HSE gives V3Pd2Pt intermetallic (space group P4/mmm) a lowest ω_opt(Γ) (< 0 if imaginary) of 74.55 cm⁻¹. MS1 gives the iron nickel germanide Fe2Ni3Ge (space group P-3m1) (remark: doubtful: the cells may differ in a second way, such as a distortion that only some of them made, so their differences needn't come from the stated change) a total magnetic moment per atom of 1.17 μB/atom. GGA-PBEsol gives Ni6CuCo intermetallic (space group P4/mmm) a total magnetic moment per atom of 0.64 μB/atom. PBEsol+DMFT gives FeCo4Ga3 intermetallic (space group R-3m) (-1% biaxial strain parallel to (0001)) a calculated energy band gap of 0.00 eV. r²SCAN gives the barium nitride Ba3N2 (space group P-3m1) a ΔEf of -0.54 eV per atom. As measured, Ba3N2 (phase not stated) has a formation enthalpy of -373 kJ/mol (298 K). GGA-PBEsol gives the yttrium molybdenum oxide Y2Mo2O7 (space group Fd-3m) (+1.6% uniaxial deformation along [001], cell otherwise fixed) an electronic DOS in a window of about ±0.4 eV centered on the Fermi energy of 0.302 states/eV per atom, a spin polarization near EF of 85.68 %, a maximum atom-resolved spin moment of 1.083 μ_B, an E_strain of 2.880 meV atom⁻¹ and a uniaxial stress (+ tensile, − compressive) of 5.021 GPa. PET-MAD-S 1.6 (machine-learned potential) predicts that Nb2MoIr (space group P4/mmm) has a C44 of 62.79 GPa, a Poisson's ratio (Hill) of 0.346, a longitudinal sound velocity vl (polycrystalline) of 4.784 km/s, a vt (polycrystal) of 2.321 km/s and a θD from elastic constants of 305.3 K. GGA-PBEsol predicts that the magnesium mercury zinc sulfide Mg3HgZn2S6 (space group P1) (P1 ordering, 47% unlike pairs) has a volume of 21.8 Å^3/atom. optB88-vdW gives the cadmium tin chloride CdSnCl6 (space group R-3) a calculated energy band gap of 1.40 eV. PET-MAD-S 1.6 (machine-learned potential) predicts that Ag4Ga4S6TeSe (space group P1) has a volume of 22.9 Å^3/atom. PET-MAD-S 1.6 (machine-learned potential) predicts that Al4PAsBiSb (space group Pm) has a ΔEf of -0.31 eV per atom. PBEsol+DMFT gives Hf4Ni3 intermetallic (space group P6/mmm) a max. long-lived d moment (PM state) of 0.045 μ_B, a maximum equal-time d-shell moment of 1.052 μ_B and a ratio of the quasiparticle effective mass to the band mass of 1.101. r²SCAN predicts that FeCoNi4Zn2C2 (space group I4/mmm) has a ΔEf of 0.02 eV per atom. r²SCAN+D3(BJ) gives Rn (space group Fm-3m) (remark: doubtful) a harmonic mean of the directional hole effective masses of 1.165 m0. HSE gives the bismuth ruthenium scandium oxide Bi3RuSc2O9 (space group P-3m1) a total magnetic moment per atom of 0.08 μB/atom. GGA-PBEsol gives CaSi4O4 (space group I41/amd) a volume of 20.9 Å^3/atom.